Calculated properties

Q: What does PET-MAD-S 1.6 (machine-learned potential) give for ordered Sn0.5Si0.5O2 in Cmmm, No. 65 (+1.5% (010) biaxial strain, out-of-plane dimension fixed)?
A: The strain energy E_s is 10.38 meV per atom and the half-trace of the in-plane stress tensor (compression negative) is 10.86 GPa.

Task: estimate the DFT-PBEsol result for zinc-blende HgSe in F-43m (+2.4% biaxial strain in the (001) plane, other dimensions held).
Answer: strain energy E_s 10.38 meV per atom and half-trace of the in-plane stress tensor (compression negative) 2.300 GPa

Task: estimate the DFT-PBE result for a 2D form of Bi2InSbTe6 (+0.5% in-plane biaxial strain).
Answer: strain energy E_s 0.228 meV per atom and average in-plane stress (tensile positive) 0.333 N/m

Q: What does MEAM (force field) give for L10 PtFe in P4/mmm (-4.5% biaxial strain in the (110) plane, other dimensions held) (remark: not the ground state)?
A: The strain energy E_s is 91.58 meV per atom and the half-trace of the in-plane stress tensor (compression negative) is -27.47 GPa.

Task: estimate the DFT-PBEsol result for RhPd in R-3m, No. 166 (+2.25% equibiaxial strain in (0001)) (remark: doubtful).
Answer: strain energy E_s 18.48 meV per atom

Q: What does r²SCAN+rVV10 give for Ba2TiPbO6 in Amm2 (-3% uniaxial strain along [100])?
A: The strain energy E_s is 8.196 meV per atom and the uniaxial stress (tension positive) is -5.981 GPa.

Task: estimate the MACE-MPA-0 (machine-learned potential) result for BaCl2 in Pnma, No. 62 (-1.5% equibiaxial strain in (100)).
Answer: strain energy E_s 2.121 meV per atom and half-trace of the in-plane stress tensor (compression negative) -0.757 GPa

Task: estimate the DFT-r2SCAN result for InAl2As3 in P3m1 (-1% biaxial strain in the (0001) plane).
Answer: strain energy E_s 2.403 meV per atom and half-trace of the in-plane stress tensor (compression negative) -1.566 GPa

Task: estimate the EAM (force field) result for AlCoPtNi in Pmmm, No. 47 (uniaxially strained by +1% along [001]).
Answer: strain energy E_s 0.235 meV per atom and uniaxial stress (tension positive) 0.595 GPa

Q: What does rigid-ion Morse (force field) give for MgZnO2 in P4/mmm (+3% uniaxial strain along [110], other dimensions held)?
A: The strain energy E_s is 6.886 meV per atom and the uniaxial stress (tension positive) is 7.353 GPa.

Q: What does GFN1-xTB (tight binding) give for ZB InP (uniaxially strained by -3% along [110])?
A: The strain energy E_s is 5.518 meV per atom and the uniaxial stress (tension positive) is -2.225 GPa.

Q: What does rigid-ion Morse (force field) give for ordered Ge0.5Si0.5O2 in Cmmm, No. 65 (uniaxially strained by +1% along [100])?
A: The strain energy E_s is 0.926 meV per atom and the uniaxial stress (tension positive) is 3.302 GPa.

Task: estimate the MACE-MPA-0 (machine-learned potential) result for Mn6AgZnN2 in P4/mmm (+1.6% uniaxial strain along [100]).
Answer: strain energy E_s 1.496 meV per atom and uniaxial stress (tension positive) 2.495 GPa

Q: What does MACE-MPA-0+D3(BJ) (machine-learned potential) give for Sc4InN5 in Immm (+3% biaxial strain in the (001) plane, other dimensions held)?
A: The strain energy E_s is 30.81 meV per atom and the half-trace of the in-plane stress tensor (compression negative) is 13.48 GPa.

Q: What does DFT (LDA) give for GeSc2SeTe3 in Imm2, No. 44 (uniaxial [010] strain of +3%, laterally clamped) (remark: doubtful)?
A: The strain energy E_s is 9.786 meV per atom.

Task: estimate the DFT (LDA) result for GeBi3SbS7 in P3m1, No. 156 (-3% equibiaxial strain in (0001)).
Answer: strain energy E_s 15.04 meV per atom and half-trace of the in-plane stress tensor (compression negative) -3.571 GPa